Calculated properties

formula, space group, case, functional, result, experimental value
PbZrO3, P21/c, "N at the O position (N(O)) (next to 3 Zr), site fraction 1/24", r2SCAN meta-GGA, lattice parameter a 7.112 Å; b-axis lattice constant 5.580 Å; lattice parameter c 7.696 Å; average distance from the dopant site to its 3 nearest neighbors 2.204 Å; volume change per atom 0.625 %, -
LiIrPb2O6, R3, -, r2SCAN meta-GGA, lattice parameter a 5.586 Å; lattice parameter c 13.95 Å, -
L10 NiFe, -, "Ta at the Fe position (Ta(Fe)), site fraction 1/16", r2SCAN meta-GGA, lattice parameter a 2.520 Å; lattice parameter c 3.567 Å; average distance from the dopant site to its 12 nearest neighbors 2.569 Å; volume change per atom 1.541 %, -
GeSi3C3Sn, Amm2, "N at the C position (N(C)) (4-fold site), site fraction 1/12", r2SCAN meta-GGA, lattice parameter a 3.258 Å; b-axis lattice constant 6.877 Å; lattice parameter c 10.01 Å; average distance from the dopant site to its 2 nearest neighbors 1.696 Å; volume change per atom 0.019 %, -
Sc2Zr3Zn2, R3m, "Mg at the Zn position (Mg(Zn)) (next to 4 Sc, 3 Zn and 4 Zr), site fraction 1/8", r2SCAN meta-GGA, lattice parameter a 4.848 Å; lattice parameter c 21.65 Å; average distance from the dopant site to its 11 nearest neighbors 3.061 Å; volume change per atom 1.314 %, -
Ba3Rh4Sn4, I-42m, "Ga at the Sn position (Ga(Sn)), site fraction 1/12", r2SCAN meta-GGA, lattice parameter a 8.237 Å; lattice parameter c 8.235 Å; average distance from the dopant site to its 4 nearest neighbors 2.601 Å; volume change per atom -0.905 %, -
Ba3CaAu, R-3m, "Hf substituting for Ca, 1 in 7", r2SCAN meta-GGA, lattice parameter a 9.065 Å; lattice parameter c 11.14 Å; average distance from the dopant site to its 12 nearest neighbors 4.341 Å; volume change per atom -1.933 %, -
MnPt2Ni5, Pmmm, -, DFT (PBEsol), lattice parameter a 3.608 Å; b-axis lattice constant 3.629 Å; lattice parameter c 7.253 Å, -
V7Al, R-3m, "Ga at the Al position (Ga(Al)), site fraction 1/4", r2SCAN meta-GGA, lattice parameter a 8.511 Å; lattice parameter c 10.32 Å; average distance from the dopant site to its 14 nearest neighbors 2.799 Å; volume change per atom -0.184 %, -
IrSn2, Fm-3m, -, r2SCAN meta-GGA, lattice parameter a 6.366 Å, a = 6.338 Å (fluorite type)
Ga2Te5, P-1, -, HSE06+D3, lattice parameter a 13.56 Å; b-axis lattice constant 4.152 Å; lattice parameter c 10.05 Å; density 5.672 g/cm³; average distance from each atom to its closest neighbor 2.658 Å; average distance between Ga and its 4 nearest neighbours 2.652 Å, "Ga2Te5 (tetragonal, I4/m): density 5.85 g/cm³"
Ge5Se6, C2/m, "S at the Se position (S(Se)) (site 1 of 2), with 5.56% sulfur", DFT (PBEsol), lattice parameter a 6.625 Å; b-axis lattice constant 11.49 Å; lattice parameter c 6.655 Å; average distance from the dopant site to its 5 nearest neighbors 2.638 Å; volume change per atom -0.483 %, -